Computed values

RbCuBr3Cl (C2) was studied in r2SCAN+rVV10, where its formation energy per atom equals -0.95 eV per atom.
Within HSE06, RbZnAs (P6_3/mmc) is found to have a calculated smallest direct gap of 1.09 eV.
RuI3 (Pmmn) was studied in r2SCAN+rVV10, where its formation energy per atom equals -0.14 eV per atom. Experimentally, RuI3 (phase not stated) has a formation enthalpy of -65.7 kJ/mol (298 K).
K2NaInF6 double perovskite was studied in PBE, where its formation energy per atom equals -2.72 eV per atom.
Within r2SCAN+rVV10, ordered V7Se1.5S16.5 (P1) is found to have a crystal density of 3.34 g/cc, a decomposition energy (negative if stable) of 34 meV atom⁻¹, a cohesive energy (E_coh) of 4.44 eV per atom and a Fermi-level density of states of 0.00 per eV per atom.
Ru3P (I-4) was studied in r2SCAN, where its formation energy per atom equals -0.20 eV per atom.
Within r2SCAN, NaTaNi2Sb2 (I-42d) is found to have a crystal density of 8.54 g/cc, a decomposition energy (negative if stable) of 22 meV atom⁻¹ and a cohesive energy (E_coh) of 4.25 eV per atom.
CaNb3O6 (P6_322) was studied in r2SCAN, where its mean atomic volume equals 13.4 Å³ per atom.
TcP2O7 (P2_1) was studied in r2SCAN, where its formation energy per atom equals -2.14 eV per atom.
Within r2SCAN+rVV10, Ag2Pb2S3 (I213) is found to have a formation energy per atom of -0.26 eV per atom.
Within r2SCAN+rVV10, NaH4BO4 (I41/a) is found to have a crystal density of 2.22 g/cc, a decomposition energy (negative if stable) of 67 meV atom⁻¹ and a cohesive energy (E_coh) of 4.40 eV per atom. Measurements on NaH4BO4 (triclinic, P-1) find a density of 1.91 g/cm³.
K2MnO4 (C2/m) was studied in r2SCAN+U, where its calculated smallest direct gap equals 0.50 eV.